Relaxed structures from a DFT study of XeF2 adsorbed on α-cristobalite SiO2(101) with 4.9 F per nm²

They can include metastable forms and reference structures, such as a clean host or a free molecule. Learned potentials proposed many of the starting structures, and made any amorphous part.

A slab (F10H8O56Si32Xe), relaxed in r2SCAN+rVV10 with the first 40 atoms held:
107
Lattice="12.8567 0 0 -2.0524 12.6918 0 0 0 29" pbc="T T F"
H 7.08 2.814 5
H 3.353 5.987 5
H -0.375 9.16 5
H 8.755 12.333 5
H 1.73 0.184 5.474
H 10.859 3.357 5.474
H 7.132 6.53 5.474
H 3.405 9.703 5.474
O 5.86 1.102 6.332
O 2.133 4.275 6.332
O 11.262 7.448 6.332
O 7.535 10.621 6.332
Si 6.589 2.542 6.355
Si 2.862 5.715 6.355
Si -0.866 8.888 6.355
Si 8.264 12.061 6.355
Si 2.254 0.294 6.843
O 9.267 0.518 6.773
Si 11.383 3.467 6.843
O 5.539 3.691 6.773
Si 7.656 6.64 6.843
O 1.812 6.864 6.773
Si 3.929 9.813 6.843
O 10.941 10.037 6.773
O 0 2.816 6.898
O 9.129 5.989 6.898
O 5.402 9.162 6.898
O 1.675 12.335 6.898
Si 5.232 0.017 7.345
O 2.383 1.84 7.29
Si 1.505 3.19 7.345
O 11.512 5.013 7.29
Si 10.634 6.363 7.345
O 7.785 8.186 7.29
Si 6.907 9.536 7.345
O 4.058 11.358 7.29
O 7.806 2.577 7.414
O 4.078 5.75 7.414
O 0.351 8.923 7.414
O 9.48 12.096 7.414
Si 9.104 1.718 7.845
Si 5.376 4.892 7.846
Si 1.648 8.065 7.843
Si 10.778 11.237 7.845
O 10.408 2.674 7.866
O 6.681 5.846 7.865
O 2.954 9.018 7.866
O -0.775 12.192 7.866
O 5.258 0.652 8.833
O 1.538 3.822 8.831
O 10.675 6.995 8.833
O 6.938 10.155 8.838
O 8.908 1.12 9.33
O 5.177 4.3 9.331
O 1.429 7.474 9.327
O 10.582 10.64 9.331
Si 4.725 0.344 10.325
O 0.275 2.085 10.314
Si 1.015 3.522 10.326
O 9.436 5.253 10.322
Si 10.15 6.701 10.329
O 5.719 8.402 10.349
Si 6.416 9.856 10.336
O 1.962 11.584 10.295
Si 9.533 1.254 10.816
O 3.652 1.455 10.782
O 7.298 3.787 10.832
Si 5.811 4.413 10.815
O -0.036 4.665 10.765
O 3.56 6.965 10.792
Si 2.085 7.607 10.798
O 9.094 7.839 10.764
Si -1.644 10.779 10.815
O 5.354 10.992 10.764
O 11.008 0.6 10.864
O -0.171 10.122 10.86
O -1.505 12.329 11.244
Si 12.512 0.973 11.299
O 9.678 2.802 11.251
Si 8.794 4.144 11.296
O 5.927 5.955 11.282
Si 5.045 7.295 11.311
O 2.223 9.15 11.252
Si 1.335 10.489 11.293
O 5.954 0.382 11.369
O 2.245 3.56 11.364
O 11.377 6.748 11.378
O 7.649 9.925 11.376
O 8.56 0.463 11.825
Si 3.529 2.7 11.812
O 4.883 3.559 11.806
Si -0.183 5.892 11.799
O 1.128 6.823 11.831
Si 8.938 9.063 11.805
O 10.25 9.991 11.835
Si 5.198 12.222 11.799
F 12.532 1.544 12.764
F 8.8 4.713 12.762
F 5.016 7.887 12.771
F 1.358 11.07 12.754
F 8.717 8.498 13.25
F 4.983 11.663 13.247
F 3.298 2.158 13.264
F -0.381 5.342 13.256
F 3.499 5.459 13.335
Xe 2.747 6.314 15.001
F 2.008 7.148 16.638

A slab (F10H8O56Si32Xe), relaxed in r2SCAN+rVV10 with the first 40 atoms held:
107
Lattice="12.8567 0 0 -2.0524 12.6918 0 0 0 29" pbc="T T F"
H 7.08 2.814 5
H 3.353 5.987 5
H -0.375 9.16 5
H 8.755 12.333 5
H 1.73 0.184 5.474
H 10.859 3.357 5.474
H 7.132 6.53 5.474
H 3.405 9.703 5.474
O 5.86 1.102 6.332
O 2.133 4.275 6.332
O 11.262 7.448 6.332
O 7.535 10.621 6.332
Si 6.589 2.542 6.355
Si 2.862 5.715 6.355
Si -0.866 8.888 6.355
Si 8.264 12.061 6.355
Si 2.254 0.294 6.843
O 9.267 0.518 6.773
Si 11.383 3.467 6.843
O 5.539 3.691 6.773
Si 7.656 6.64 6.843
O 1.812 6.864 6.773
Si 3.929 9.813 6.843
O 10.941 10.037 6.773
O 0 2.816 6.898
O 9.129 5.989 6.898
O 5.402 9.162 6.898
O 1.675 12.335 6.898
Si 5.232 0.017 7.345
O 2.383 1.84 7.29
Si 1.505 3.19 7.345
O 11.512 5.013 7.29
Si 10.634 6.363 7.345
O 7.785 8.186 7.29
Si 6.907 9.536 7.345
O 4.058 11.358 7.29
O 7.806 2.577 7.414
O 4.078 5.75 7.414
O 0.351 8.923 7.414
O 9.48 12.096 7.414
Si 9.104 1.718 7.845
Si 5.376 4.893 7.843
Si 1.648 8.064 7.846
Si 10.778 11.237 7.846
O 10.408 2.674 7.866
O 6.681 5.845 7.866
O 2.953 9.018 7.865
O -0.775 12.193 7.866
O 5.258 0.652 8.833
O 1.535 3.823 8.83
O 10.674 6.994 8.832
O 6.94 10.157 8.837
O 8.909 1.121 9.33
O 5.169 4.3 9.328
O 1.438 7.473 9.33
O 10.581 10.64 9.331
Si 4.729 0.337 10.326
O 0.288 2.083 10.321
Si 1.018 3.525 10.328
O 9.444 5.249 10.324
Si 10.156 6.699 10.331
O 5.723 8.394 10.335
Si 6.418 9.851 10.333
O 1.964 11.581 10.294
Si 9.536 1.25 10.815
O 3.659 1.45 10.79
O 7.302 3.783 10.81
Si 5.816 4.41 10.804
O -0.035 4.662 10.773
O 3.563 6.965 10.804
Si 2.085 7.603 10.808
O 9.094 7.832 10.764
Si -1.644 10.776 10.814
O 5.353 10.981 10.766
O 11.013 0.602 10.859
O -0.171 10.12 10.858
O -1.504 12.325 11.246
Si 12.517 0.971 11.301
O 9.675 2.797 11.258
Si 8.794 4.14 11.29
O 5.929 5.948 11.287
Si 5.051 7.295 11.307
O 2.225 9.15 11.253
Si 1.335 10.486 11.293
O 5.96 0.376 11.368
O 2.259 3.568 11.353
O 11.381 6.749 11.377
O 7.648 9.918 11.376
O 8.566 0.453 11.822
Si 3.536 2.703 11.804
O 4.898 3.556 11.809
Si -0.183 5.89 11.811
O 1.126 6.818 11.831
Si 8.939 9.057 11.805
O 10.25 9.987 11.834
Si 5.202 12.214 11.798
F 12.532 1.538 12.767
F 8.769 4.707 12.758
F 5.06 7.887 12.767
F 1.355 11.076 12.75
F 8.716 8.493 13.25
F 4.987 11.661 13.249
F 3.314 2.189 13.27
F -0.408 5.333 13.258
F 3.5 5.507 13.352
Xe 4.647 5.233 14.99
F 5.769 4.96 16.6

A slab (F10H8O56Si32Xe), relaxed in r2SCAN+rVV10 with the first 40 atoms held:
107
Lattice="12.8567 0 0 -2.0524 12.6918 0 0 0 29" pbc="T T F"
H 7.08 2.814 5
H 3.353 5.987 5
H -0.375 9.16 5
H 8.755 12.333 5
H 1.73 0.184 5.474
H 10.859 3.357 5.474
H 7.132 6.53 5.474
H 3.405 9.703 5.474
O 5.86 1.102 6.332
O 2.133 4.275 6.332
O 11.262 7.448 6.332
O 7.535 10.621 6.332
Si 6.589 2.542 6.355
Si 2.862 5.715 6.355
Si -0.866 8.888 6.355
Si 8.264 12.061 6.355
Si 2.254 0.294 6.843
O 9.267 0.518 6.773
Si 11.383 3.467 6.843
O 5.539 3.691 6.773
Si 7.656 6.64 6.843
O 1.812 6.864 6.773
Si 3.929 9.813 6.843
O 10.941 10.037 6.773
O 0 2.816 6.898
O 9.129 5.989 6.898
O 5.402 9.162 6.898
O 1.675 12.335 6.898
Si 5.232 0.017 7.345
O 2.383 1.84 7.29
Si 1.505 3.19 7.345
O 11.512 5.013 7.29
Si 10.634 6.363 7.345
O 7.785 8.186 7.29
Si 6.907 9.536 7.345
O 4.058 11.358 7.29
O 7.806 2.577 7.414
O 4.078 5.75 7.414
O 0.351 8.923 7.414
O 9.48 12.096 7.414
Si 9.104 1.718 7.845
Si 5.376 4.893 7.843
Si 1.648 8.064 7.846
Si 10.778 11.237 7.846
O 10.407 2.674 7.866
O 6.681 5.845 7.866
O 2.953 9.018 7.865
O -0.775 12.193 7.866
O 5.258 0.652 8.833
O 1.536 3.823 8.831
O 10.673 6.993 8.833
O 6.94 10.158 8.836
O 8.909 1.122 9.331
O 5.168 4.3 9.327
O 1.439 7.473 9.331
O 10.582 10.64 9.331
Si 4.728 0.336 10.326
O 0.288 2.083 10.323
Si 1.018 3.525 10.329
O 9.447 5.248 10.33
Si 10.157 6.699 10.332
O 5.725 8.392 10.329
Si 6.418 9.849 10.332
O 1.962 11.58 10.292
Si 9.535 1.25 10.816
O 3.659 1.449 10.79
O 7.302 3.783 10.807
Si 5.816 4.41 10.803
O -0.034 4.662 10.773
O 3.565 6.965 10.803
Si 2.086 7.603 10.809
O 9.095 7.832 10.766
Si -1.645 10.776 10.815
O 5.351 10.978 10.767
O 11.012 0.602 10.86
O -0.172 10.119 10.86
O -1.504 12.325 11.247
Si 12.516 0.971 11.302
O 9.673 2.796 11.263
Si 8.793 4.14 11.293
O 5.93 5.947 11.287
Si 5.053 7.296 11.304
O 2.224 9.15 11.254
Si 1.334 10.485 11.293
O 5.959 0.373 11.369
O 2.26 3.568 11.355
O 11.384 6.752 11.377
O 7.646 9.915 11.376
O 8.565 0.449 11.821
Si 3.537 2.702 11.804
O 4.899 3.555 11.808
Si -0.182 5.89 11.812
O 1.128 6.817 11.832
Si 8.938 9.057 11.806
O 10.248 9.988 11.835
Si 5.201 12.211 11.799
F 1.356 11.077 12.75
F 12.531 1.538 12.769
F 8.761 4.705 12.761
F 5.066 7.891 12.763
F 4.986 11.658 13.249
F 3.317 2.188 13.27
F -0.409 5.333 13.258
F 8.716 8.492 13.251
F 3.527 5.513 13.366
Xe 4.746 5.225 14.949
F 5.941 4.936 16.502
